Calculated properties

MoPt$_{2}$ [Immm] by a calculation of the electrons' pair interaction (RPA screening on LDA's bands, with Morel-Anderson retardation) -> μ* (ħω_ph = 25 meV) 0.10